Simulation summary

At the r2SCAN+rVV10 level, C12H15ClN2O2S (P-1) shows a shear modulus of 5.1 GPa, a modulus of elasticity of 13.6 GPa, a Poisson coefficient of 0.34, a density of 1.54 g/cc, a bulk modulus B of 13.5 GPa and a Ranganathan–Ostoja-Starzewski anisotropy index of 3.3.
At the r2SCAN level, wesselsite (strontium copper tetrasilicate) shows a shear modulus of 38.9 GPa, a modulus of elasticity of 103 GPa, a Poisson coefficient of 0.33, a density of 3.30 g/cc, a bulk modulus B of 95.1 GPa and a Ranganathan–Ostoja-Starzewski anisotropy index of 0.98.